First-principles data

| crystal | space group | method | remark | result |
|---|---|---|---|---|
| Nb8Au | I4/mmm, #139 | DFT (r2SCAN) | metallic, and in good metals electrons carry most of the heat | Pugh's ratio B/G 3.73; compressional wave velocity 5.06 km s⁻¹; shear wave velocity 2.25 km s⁻¹; Debye velocity 2.54 km s⁻¹; Debye temperature (ΘD) 289 K; minimum lattice thermal conductivity κ_min 0.78 W m-1 K-1 |
| BaAgGa6 | P4/mmm, #123 | DFT (r2SCAN) | metallic, and in good metals electrons carry most of the heat | electronic thermal conductivity κe at 300 K estimated using the Wiedemann-Franz law 28 W m-1 K-1; Pugh's ratio B/G 1.99; compressional wave velocity 3.90 km s⁻¹; shear wave velocity 2.14 km s⁻¹; Debye velocity 2.38 km s⁻¹; Debye temperature (ΘD) 257 K; minimum lattice thermal conductivity κ_min 0.60 W m-1 K-1 |
| MoGa4 | Im-3m, #229 | DFT (r2SCAN) | metallic, and in good metals electrons carry most of the heat | Pugh's ratio B/G 1.45; compressional wave velocity 5.50 km s⁻¹; shear wave velocity 3.30 km s⁻¹; Debye velocity 3.65 km s⁻¹; Debye temperature (ΘD) 401 K; minimum lattice thermal conductivity κ_min 0.92 W m-1 K-1 |
| Sm3CoGaS7 | P63, #173 | r2SCAN shifted to the HSE06 gap | - | static index of refraction (electronic only) 2.52; high-frequency dielectric constant ε∞ 6.36; real part of the complex refractive index at 589 nm 2.77; birefringence in the long-wavelength limit 0.093; Δn(589 nm) 0.438; direct optical absorption onset E_onset at 1 μm⁻¹ 2.18 eV |